Computed values

Q: What does r²SCAN give for HfNiPdAl (P-3m1)?
A: The DOS at EF with SOC is 0.56 per eV per atom.

Q: What does r²SCAN give for HfPd8 (I4/mmm)?
A: The reflectance at a wavelength of 450 nm is 51 %, the reflectance at a wavelength of 550 nm is 55 %, the reflectance at a wavelength of 633 nm is 55 % and the reflectance at a wavelength of 650 nm is 56 %.

Q: What does r²SCAN give for ScZrTi2As2 (I4mm)?
A: The dNN(Ti–Ti) is 2.69 Å, the shortest Ti–As bond length is 2.71 Å, the shortest Zr–As bond length is 2.77 Å and the shortest Sc–As bond length is 2.78 Å.

Task: estimate the r2SCAN+rVV10 result for C10H4O2S2 (P21/c).
Answer: E_hull 273 meV atom⁻¹, cohesive energy 5.54 eV per atom and density 1.78 g/cm^3